[r2SCAN+SOC] Li2AgAs in No. 194: density of states within about 0.2 eV of the Fermi level = 0.045 states/eV per atom
[PET-MAD-S 1.6 (machine-learned potential)] Ca4Cu3AuGa2 in No. 8, (001) in-plane biaxial strain of +2%, no out-of-plane cell relaxation: lowest optical phonon at the zone centre (negative if imaginary) = 56.16 cm⁻¹
[MEAM (force field)] CoCu5 in No. 123 (remark: without LO-TO splitting): highest zone-center phonon = 223 cm⁻¹
[RPA@r2SCAN] LaZrCo2Ge2 in No. 164: formation energy = -0.63 eV per atom
[r2SCAN+D3(BJ)] MgAg2SnS4 in No. 121: volume = 23.5 Å³ per atom
[r²SCAN] CaIrSn in P4/nmm, at 1.5 GPa: change in volume = -1.978 %
[HSE06] Pd2CuAl3 in No. 123 (remark: without LO-TO splitting): highest zone-center phonon = 333 cm⁻¹
[r²SCAN] GaAl3As3Bi in No. 160 (remark: without LO-TO splitting): highest zone-center phonon = 370 cm⁻¹
[HSE12s] Au2AgIn in No. 123: density of states within about 0.2 eV of the Fermi level = 0.288 states/eV per atom, mean Fermi velocity = 13.13 10⁵ m/s
[HSE06] K2Na2OSe in No. 99, +0.8% equibiaxial strain in (100): calculated band gap = 2.74 eV
[HISS+SOC] BeCd2Te3 in No. 9: calculated smallest direct gap = 2.292 eV
[r²SCAN] Ba2Bi in I4/mmm: density of states within about 0.2 eV of the Fermi level = 0.485 states/eV per atom